{"compound": "W-Mo compound WMo", "space_group": "Cmme", "system": "(001) plane strained biaxially by +1.6%", "method": "EAM (force field)", "lowest Γ-point phonon frequency excluding acoustic modes (imaginary reported as negative) [cm⁻¹]": 105.5}
{"compound": "tungsten oxide WO3", "space_group": "Pm-3m", "method": "revTPSS", "lowest Γ-point phonon frequency excluding acoustic modes (imaginary reported as negative) [cm⁻¹]": -278.8}
{"compound": "HfSSe", "space_group": "P3m1", "system": "(0001)-plane biaxial strain: +3%, cell clamped out of plane", "method": "PBE+D3(BJ)", "lowest Γ-point phonon frequency excluding acoustic modes (imaginary reported as negative) [cm⁻¹]": 107.4}
{"compound": "δ-WC", "system": "+1.2% [1-100]/[11-20] shear strain", "method": "rev-vdW-DF2", "lowest Γ-point phonon frequency excluding acoustic modes (imaginary reported as negative) [cm⁻¹]": 586.3}
{"compound": "Hf3ZrO8", "space_group": "P-42m", "system": "-3.6% biaxial strain in the (001) plane, other dimensions held", "method": "GGA-PBEsol", "lowest Γ-point phonon frequency excluding acoustic modes (imaginary reported as negative) [cm⁻¹]": 109.6}
{"compound": "Al-Ni-Cu compound Al2NiCu", "space_group": "Fm-3m", "method": "MACE-MPA-0 (machine-learned potential)", "lowest Γ-point phonon frequency excluding acoustic modes (imaginary reported as negative) [cm⁻¹]": 129.8}
{"compound": "BAs", "space_group": "P6_3/mmc", "system": "+4.5% [11-20] uniaxial strain", "method": "r²SCAN+rVV10", "lowest Γ-point phonon frequency excluding acoustic modes (imaginary reported as negative) [cm⁻¹]": 30.04}
{"compound": "MgPbO2", "space_group": "P4mm", "method": "MACE-MPA-0+D3(BJ) (machine-learned potential)", "lowest Γ-point phonon frequency excluding acoustic modes (imaginary reported as negative) [cm⁻¹]": 173.8}
{"compound": "magnesium zinc cadmium selenide MgZn4CdSe6", "space_group": "C2", "method": "MACE-MPA-0 (machine-learned potential)", "lowest Γ-point phonon frequency excluding acoustic modes (imaginary reported as negative) [cm⁻¹]": 52.56}
{"compound": "GaBNP", "space_group": "P3m1", "system": "at a pressure of 5 GPa", "method": "GGA-PBEsol", "lowest Γ-point phonon frequency excluding acoustic modes (imaginary reported as negative) [cm⁻¹]": 151.0}
{"compound": "magnesium zinc oxide Mg2ZnO3", "space_group": "Immm", "method": "GGA-PBE", "lowest Γ-point phonon frequency excluding acoustic modes (imaginary reported as negative) [cm⁻¹]": 145.4, "mean high-frequency relative permittivity": 3.812}
{"compound": "lithium calcium gallium telluride Li3CaGaTe4", "space_group": "P-43m", "method": "GGA-PBEsol", "lowest Γ-point phonon frequency excluding acoustic modes (imaginary reported as negative) [cm⁻¹]": 39.64}
{"compound": "LiPSe2", "space_group": "C2/m", "method": "GGA-PBE", "lowest Γ-point phonon frequency excluding acoustic modes (imaginary reported as negative) [cm⁻¹]": 49.47}
{"compound": "cesium copper chloride CsCuCl2", "space_group": "Cmcm", "method": "PET-OMat-S (machine-learned potential)", "lowest Γ-point phonon frequency excluding acoustic modes (imaginary reported as negative) [cm⁻¹]": -60.33}
{"compound": "SnBiSbTe4", "system": "2D sheet", "method": "PET-MAD-S 1.6 (machine-learned potential)", "lowest Γ-point phonon frequency excluding acoustic modes (imaginary reported as negative) [cm⁻¹]": 27.38}
{"compound": "InGaAsSb", "space_group": "Pmm2", "method": "GGA-PBE", "lowest Γ-point phonon frequency excluding acoustic modes (imaginary reported as negative) [cm⁻¹]": 48.99}
{"compound": "hafnium titanium nitride HfTiN2", "space_group": "P4/mmm", "system": "+0.8% [110] uniaxial strain", "method": "GGA-PBEsol", "lowest Γ-point phonon frequency excluding acoustic modes (imaginary reported as negative) [cm⁻¹]": 202.2}
{"compound": "zinc-blende ZnTe", "system": "(110) plane strained biaxially by +0.5%", "method": "GGA-PBEsol", "lowest Γ-point phonon frequency excluding acoustic modes (imaginary reported as negative) [cm⁻¹]": 178.3}
{"compound": "Pb2LaPS6", "space_group": "C2/m", "method": "PET-MAD-S 1.6 (machine-learned potential)", "lowest Γ-point phonon frequency excluding acoustic modes (imaginary reported as negative) [cm⁻¹]": 14.01}
{"compound": "In6NP3Sb2", "space_group": "P3m1", "method": "MACE-MPA-0 (machine-learned potential)", "lowest Γ-point phonon frequency excluding acoustic modes (imaginary reported as negative) [cm⁻¹]": 20.08}
{"compound": "hafnium molybdenum nitride HfMoN2", "space_group": "P-3m1", "method": "GGA-PBEsol", "lowest Γ-point phonon frequency excluding acoustic modes (imaginary reported as negative) [cm⁻¹]": 157.0}
{"compound": "Y2GaN3", "space_group": "I4/mmm", "method": "r²SCAN", "lowest Γ-point phonon frequency excluding acoustic modes (imaginary reported as negative) [cm⁻¹]": -250.2}
{"compound": "zirconium telluride ZrTe2", "system": "2D sheet, in-plane strain: -0.75%, biaxial", "method": "PET-OMAD-S (machine-learned potential)", "lowest Γ-point phonon frequency excluding acoustic modes (imaginary reported as negative) [cm⁻¹]": 99.34}
{"compound": "FeSi-type RuSi", "space_group": "P213", "method": "GGA-PBE", "lowest Γ-point phonon frequency excluding acoustic modes (imaginary reported as negative) [cm⁻¹]": 158.0}
{"compound": "tantalum molybdenum nitride TaMo3N4", "space_group": "P2/m", "method": "PET-OMAD-S (machine-learned potential)", "lowest Γ-point phonon frequency excluding acoustic modes (imaginary reported as negative) [cm⁻¹]": -149.7}
{"compound": "barium titanium niobium oxide Ba2TiNbO6", "space_group": "P4/mmm", "method": "MACE-MPA-0 (machine-learned potential)", "lowest Γ-point phonon frequency excluding acoustic modes (imaginary reported as negative) [cm⁻¹]": -98.88}
{"compound": "MoN", "space_group": "P63/mmc", "system": "-2.4% biaxial strain in the (0001) plane, other dimensions held", "method": "GGA-PBEsol", "lowest Γ-point phonon frequency excluding acoustic modes (imaginary reported as negative) [cm⁻¹]": 126.7}
{"compound": "Ti-Ru-Ir-Al compound TiRuIrAl", "space_group": "P4mm", "system": "+3% strain along the [001] axis, no transverse cell relaxation", "method": "GGA-PBE", "lowest Γ-point phonon frequency excluding acoustic modes (imaginary reported as negative) [cm⁻¹]": 128.2}
{"compound": "MgAlSi", "space_group": "P4/nmm", "method": "GGA-PBEsol", "lowest Γ-point phonon frequency excluding acoustic modes (imaginary reported as negative) [cm⁻¹]": 128.2}
{"compound": "sodium beryllium oxide Na2Be2O3", "space_group": "P2_1/c", "system": "+1.12% [001]/[010] shear strain", "method": "r²SCAN", "lowest Γ-point phonon frequency excluding acoustic modes (imaginary reported as negative) [cm⁻¹]": 97.94}
{"compound": "Ge5Si", "space_group": "P3m1", "system": "(0001)-plane biaxial strain: +2%, cell clamped out of plane", "method": "Tersoff (force field)", "lowest Γ-point phonon frequency excluding acoustic modes (imaginary reported as negative) [cm⁻¹]": 91.01}
{"compound": "Al-Ag compound AlAg3", "space_group": "Pm-3m", "method": "MACE-MPA-0 (machine-learned potential)", "lowest Γ-point phonon frequency excluding acoustic modes (imaginary reported as negative) [cm⁻¹]": 81.94}